DFT results

[HSE] GeO2, Ag migration by the interstitial mechanism, rutile, charge +1 (remark: this method missed its lab check): migration barrier (along [0 0 1]) = 0.17 eV
[r²SCAN] zinc-blende BN, Al–vacancy pair moving on the B sublattice, q = -3: migration barrier (in all three dimensions) = 3.34 eV, top of the highest hop in which the guest moves = 0.57 eV